We ran HSE06 on r2SCAN+rVV10 geometries on perovskite SrTiO3 with 7 Ca for Sr in 8 formula units (one quasi-random cell, stress-free) (remark: not checked against measurements) and found that its excess energy over a mechanical mixture of 0.125 perovskite SrTiO3 and 0.875 perovskite CaTiO3 is 28.2 meV per formula unit.